DFT results

1. P diffusion hop via Si⁰–Si³⁺–O at the SiO2/Si(110) interface (model E, entry 50, d(Si–Si) = 2.38 Å, ∠Si–O–Si = 145°): HSE06 (CP2K, on relaxed structures, arrangements: 3) formation energy referenced to the atom in crystalline Si 2.10 eV, energy difference for the hop (final minus initial) 1.18 eV
2. Si hopping along Si⁴⁺-O-Si⁴⁺ in amorphous SiO2 with an oxygen vacancy (across 27: Si-O-Si 132°) at -5.0% strain: PET-MAD (a learned potential) formation energy referenced to the atom in crystalline Si 2.67 eV, energy difference for the hop (final minus initial) -0.344 eV
3. C diffusion path Sn–O–Si²⁺ across bridge 12 (∠Si–O–Si = 142°) in +4.0%-strained Si(001)/SiO2 interface model B, with Sn substituting for Si²⁺: PET-MAD (a learned potential) formation energy referenced to the atom in crystalline Si 3.54 eV, energy difference for the hop (final minus initial) -0.390 eV
4. F migrating along Si³⁺–O–Si³⁺ at the Si(110)/SiO2 interface (model D, across site 13, Si–O–Si angle of 137°): PET-MAD (a learned potential) formation energy referenced to the atom in crystalline Si -1.41 eV, energy difference for the hop (final minus initial) 0.116 eV
5. arsenic jump along O–Si(IV)–S, with sulfur replacing oxygen, at the interface between Si(110) and SiO2 at a strain of +1.5% (site 25 of model E, Si–O–Si angles of 157° and 138°): PET-MAD (a learned potential) formation energy referenced to the atom in crystalline Si 3.38 eV, energy difference for the hop (final minus initial) -0.666 eV
6. C diffusion hop along (NH)_O–Si⁴⁺–O in Si(110)/SiO2 interface model A at a strain of -2.0% (around site 21, ∠Si–O–Si = 141° and 117°): PET-MAD (a learned potential) formation energy referenced to the atom in crystalline Si 2.85 eV, energy difference for the hop (final minus initial) 2.00 eV
7. Ge hopping along O-Si⁴⁺-Se(for O) at a Si(110)/SiO2 interface, model D (around 12: Si-O-Si 128° and 127°): HSE06 formation energy referenced to the atom in crystalline Si 3.51 eV, energy difference for the hop (final minus initial) -0.542 eV
8. B atom moving along O-Si⁴⁺-O around site no. 5 (Si-O-Si bridges of 124° and 117°) at the interface between Si(111) and SiO2 in structural model A under a strain of -3.0%: PET-MAD (a learned potential) formation energy referenced to the atom in crystalline Si 2.30 eV, energy difference for the hop (final minus initial) -0.446 eV
9. Al atom moving along O-Si⁴⁺-O around site no. 6 (Si-O-Si bridges of 130° and 120°) at the interface between Si(111) and SiO2 in structural model A under a strain of +3.0%: PET-MAD (a learned potential) formation energy referenced to the atom in crystalline Si 1.59 eV, energy difference for the hop (final minus initial) 0.338 eV
10. elementary silicon diffusion step along the O–Si⁴⁺–NH linkage (O replaced by NH) at the SiO2-on-Si(001) boundary (structural model A, around site 19, 144° and 155° Si–O–Si bridges): HSE06 formation energy referenced to the atom in crystalline Si 2.73 eV, energy difference for the hop (final minus initial) 0.828 eV, Em 1.98 eV
11. interfacial C in -5.0%-strained Si(110)/SiO2 (hop path Si⁰→Si³⁺→O, model A, entry #8: r(Si–Si) = 2.34 Å, θ(Si–O–Si) = 134°): HSE06 formation energy referenced to the atom in crystalline Si 0.453 eV, energy difference for the hop (final minus initial) 3.70 eV
12. interfacial Si migration in Si(110)/SiO2 (model G, entry 55, route Si(0)-C-O, C-substituted Si(+1) site, Si-Si = 2.34 Å, Si-O-Si = 150 deg, strain = +1.0%): HSE06 (CP2K, on a learned potential's structure, mesh: 2) formation energy referenced to the atom in crystalline Si 2.81 eV, energy difference for the hop (final minus initial) -2.61 eV